Computed values

compound, space group, case, functional, remark, result
Sc3Co2Ga, P4/mmm, no spin, PBEsol, -, lattice constant a 3.120 Å; unit-cell parameter c 9.717 Å; density 5.661 g/cm^3; avg. NN distance rNN 2.695 Å
Cu₄Ag₂Al₉ intermetallic, "C2, monoclinic", -, r2SCAN, -, volume 14.7 Å^3/atom
YTaN2O, Ima2, -, r2SCAN, -, effective mass of electrons 0.52 m0
HfMnCoRh intermetallic, "F-43m, cubic", "+1% uniaxial strain along [001], other dimensions held", r2SCAN, -, avg. NN distance rNN 2.691 Å; minimum first-shell coordination distance d_min of Hf 2.691 Å; maximum distance from Hf to its first-shell neighbors 2.691 Å
Ca₃In₂O₅Se, "P4/mmm, tetragonal", -, EV93, doubtful, mh* (harmonic average over directions) 1.002 m0
WNi₄Al₃ intermetallic, "I4/mmm, tetragonal", +1% uniaxial strain along [001], PBEsol, -, volume 12.3 Å^3/atom
SiSe₂, "I4/mcm, tetragonal", -, PBEsol+D3(BJ), doubtful: it relaxed to a cell whose proportions differ from the given one's by over 8%, calculated direct band gap 1.118 eV
Mg₂AuZn₃ intermetallic, "R-3m, rhombohedral", -, PBEsol, -, density of states within about 0.2 eV of the Fermi energy 0.267 states/eV per atom
CoAg intermetallic, "P3m1, trigonal", -, r2SCAN, -, density of states within about 0.2 eV of the Fermi energy 0.518 states/eV per atom; mean Fermi velocity ⟨vF⟩ 5.197 10⁵ m/s; spin polarisation of the electronic states near the Fermi level -50.87 %; maximum atom-resolved spin moment 2.057 μ_B
FeCo₂NiPd intermetallic, "P1, triclinic", -, WC, -, net spin moment 1.40 μB per atom
Pd₄PtSe (palladium platinum selenide), "C2/m, monoclinic", -, AM05, -, density of states within about 0.2 eV of the Fermi energy 0.746 states/eV per atom
HgPb₃Se₂Te₂, "Cmmm, orthorhombic", -2.4% biaxial strain in the (010) plane, r2SCAN, -, volume 29.8 Å^3/atom
FeCo₅Mg₂ intermetallic, "I4/mmm, tetragonal", -, PBEsol, -, "density of states within about 0.2 eV of the Fermi energy 0.690 states/eV per atom; spin polarisation of the electronic states near the Fermi level -43.73 %; maximum atom-resolved spin moment 2.535 μ_B; magnetocrystalline anisotropy energy (positive for an easy axis) -0.040 meV atom⁻¹; MCA energy density (+ easy axis, − easy plane) -0.529 MJ/m³; element-resolved orbital moment for the most magnetic element 0.047 μ_B"
Cs2ScAgBr6, Fm-3m, -, PBEsol, -, effective mass of electrons 0.51 m0
TiRhPtCu intermetallic, "Pmmm, orthorhombic", at 4.5 GPa, r2SCAN, -, lattice constant a 3.504 Å; unit cell dimension b 3.851 Å; unit-cell parameter c 4.012 Å; density 12.56 g/cm^3; avg. NN distance rNN 2.603 Å; minimum first-shell coordination distance d_min of Ti 2.603 Å
Cs2KTiF6, Fm-3m, -0.75% biaxial strain in the (111) plane, PBEsol, -, net spin moment 0.10 μB per atom
ScB₄Sb₅, "I-4, tetragonal", -, r2SCAN, -, volume 21.3 Å^3/atom
Zr₃Ti₃Sn₂Ge (zirconium titanium tin germanide), "P-62m, hexagonal", -, optB88-vdW, doubtful: it includes the strain energy of another functional's geometry, formation energy per atom -0.54 eV per atom
C₆H₁₂N₂S₄, "P-1, triclinic", -, r²SCAN+D3(BJ), -, optical transition energy (median) 3.435 eV
C₃I₃N₃, "R-3c, rhombohedral", at 3 GPa, r²SCAN+rVV10, -, effective mass of electrons 0.91 m0
CsAuTeSe₂, "C2/c, monoclinic", -, PET-OMat-S+D3(BJ) (machine-learned potential), -, incompressibility 18 GPa
Ba₂MgP₂ (barium magnesium phosphide), "Cmc2₁, orthorhombic", -, PBEsol, -, volume 29.6 Å^3/atom
MnRh₂Ga intermetallic, "Fm-3m, cubic", -, HSE06, -, density of states within about 0.2 eV of the Fermi energy 0.252 states/eV per atom; spin polarisation of the electronic states near the Fermi level 6.41 %; maximum atom-resolved spin moment 4.157 μ_B
Nb₃W₅ intermetallic, "Im-3m, cubic", -, r2SCAN, -, density of states within about 0.2 eV of the Fermi energy 0.454 states/eV per atom